DFT results

N2O on mono-F-terminated Si(100)-(2×1), both dimer atoms carrying one F each (adsorbed without dissociation, 0.85/nm²) was studied in r2SCAN+rVV10 (remark: not checked against measurements; at best metastable, as a reacted form is lower in r2SCAN+rVV10), where its energy of adsorption, negative when adsorption is favorable equals -0.39 eV. An O atom (of a hydroxyl; neighbours In at 2.12 Å (which has 5 O), In at 2.40 Å (5 O); H at 0.979 Å; 0.98 Å from the defect) at interstitial H (charge +1; as a hydroxyl; nearest metals In at 2.6 Å, In at 2.6 Å, In at 3.0 Å, Ga at 3.0 Å and Zn at 3.3 Å) in reduced-density amorphous InGaZnO4 (ρ = 4.75 g cm⁻³) was studied in HSE06 on r2SCAN geometries (remark: such values missed their lab check; a learned potential made the glass; the sign means little, as η is near 1), where its ¹⁷O quadrupole coupling C_Q (eQV_zz/h) equals 5.84 MHz and its EFG asymmetry parameter η equals 0.96. Within rev-vdW-DF2, interstitial H in the Ru(0001) subsurface (9 H* per cell, areal density 15.7 nm⁻², weakest-binding one moved to its minimum-energy site in the first 2.15 Å under the surface, other H* staying adsorbed) is found to have a lowest of the three vibrational frequencies of H (host atoms fixed) of 737 1/cm, a middle of the three vibrational frequencies of H (host atoms fixed) of 1051 1/cm and a ν_max(H) (highest of 3 modes, fixed host) of 1055 1/cm. Zr2Si (space group I4/mcm, #140) was studied in r2SCAN + Boltzmann transport (remark: this method missed its lab check), where its electron-phonon resistivity at 673 K along [100] equals 76.2 micro-ohm cm, its ρph along the c axis at 673 K equals 28.1 micro-ohm cm and its phonon-limited electrical resistivity at 673 K, averaged over directions equals 48.5 micro-ohm cm. Within harmonic transition-state theory on rev-vdW-DF2, the reaction Mo((CH3)3CN)2(N(CH3)2)(NH2)* + H* → Mo((CH3)3CN)2(NH2)* + HN(CH3)2* on Mo/N-terminated β-Mo2N(001) (remark: this method missed its lab check on barriers; the program warned about an electronic state; the saddle is only one stage's, and another may be higher; DFT didn't follow the whole path) is found to have a log10 k_fwd (s⁻¹ per site, unit coverages) at 200 °C of -5.1, a log10 k_fwd (s⁻¹ per site, unit coverages) at 300 °C of -2.0, a log10 k_fwd (s⁻¹ per site, unit coverages) at 400 °C of 0.3 and a log10(k_rev/s⁻¹) at 300 °C, per site at unit coverages of 4.8. Within HSE06 on r2SCAN+rVV10 geometries, single-layer HfSe2 stacked on polar single-layer Ga2Se3 with the α-In2Se3 structure (1×1-on-1×1 interface, polar layer strained to the common lattice, its dipole oriented away from the HfSe2 adjoining its hexacoordinate side) (remark: not checked against measurements) is found to have a calculated energy gap of 1.23 eV. Within r2SCAN+rVV10, the band of the bend of SiH bonded to Ge and two Si (2 modes per cell) at the reacting site after the step AsH3(g) → AsH2* + H* (at the two atoms of one dimer (bare Si and bare Si)) on clean Si0.5Ge0.5(001)-2×1 (cell area 2.5 nm²) (remark: not checked against measurements; this method's intensities are noisy on Si and Ge, and weak ones by twofold or more; the product may have lower forms) is found to have an infrared intensity I⊥ (per cell, field perpendicular to the surface plane) of 0.3 km/mol. Within r2SCAN-D4/SMD//B3LYP-D4, the aqueous cleavage of the Si-N bond of Si(NH2)3-NHSiH3 (a cluster model of silicon nitride) by water (helped by acetic acid) (explicit solvation by 3 further H2O, 1 mol dm⁻³ etchant, by an associative mechanism) (remark: this method missed its lab check; ωB97M-V's Si-N barriers are far below those from measured etch rates) is found to have a largest free energy barrier at 25 °C measured from the reactants or any preceding minimum of 25.6 kJ/mol and a log10 of the pseudo-first-order Eyring rate constant per bond in s⁻¹ at 25 °C and 1 mol/L etchant of 8.3. Within HSE06, a Bi-for-C substitution in 4H-SiC (space group P63mc, #186) (polytype: 4H, site: C (hexagonal), charge: +1 e) (remark: from a small supercell, whose images affect the defect strongly) is found to have a radial distance R of the 3 nearest Si atoms from Bi of 2.32 Å, a k_stretch(Bi–Si) for the 3 nearest Si atoms of 19.3 eV/Å², a distance between Bi and its 4th closest Si neighbour of 2.34 Å and a spring constant along the line from bismuth to the 4th closest silicon atom of 17.6 eV/Å². Within transition-state theory on PBE0-D3(BJ), the gas-phase reaction Pt(acac)2 + HF → PtF(acac) + Hacac (acac: acetylacetonato) (remark: not checked against measurements; the saddle lies below the separated products; a lower saddle may have been missed; the barrier from the reactants' complex may be much higher) is found to have a log10 k_eff (s⁻¹) per molecule at 100 Pa co-reactant pressure and 200 °C of -10.1, a log10 k_eff (s⁻¹) per molecule at 100 Pa co-reactant pressure and 300 °C of -6.4 and a log10 k_eff (s⁻¹) per molecule at 100 Pa co-reactant pressure and 400 °C of -4.5. Within PBEsol (partly with r2SCAN force constants) + T-matrix and Boltzmann transport, a F-for-N substitution in InN (charge state +2, free-carrier scattering neglected, directionally averaged) (remark: the same calculation in r2SCAN missed its lab check on dopants that give free carriers; the defect's scattering is probably a little low; the host's gap nearly or wholly closes in this functional) is found to have a κ_lat(300 K) at a defect concentration of 1×10¹⁷ cm⁻³ of 112 W/m·K, a lattice thermal conductivity at 300 K for a defect concentration of 1 × 10¹⁸ cm⁻³ of 110 W/m·K, a κ_lat(300 K) at a defect concentration of 1×10¹⁹ cm⁻³ of 94.4 W/m·K, a lattice thermal conductivity at 300 K for a defect concentration of 1 × 10²⁰ cm⁻³ of 52.3 W/m·K and a phononic thermal conductivity at 300 K with 1 × 10²¹ defects per cubic centimetre of 20.9 W/m·K. the gas-phase dissociation MoCl5(SMe2) → MoCl5 + Me2S was studied in r2SCAN-D4//ωB97X-D3(BJ) (remark: not checked against measurements), where its bond dissociation energy (BDE) at 0 K equals 0.86 eV.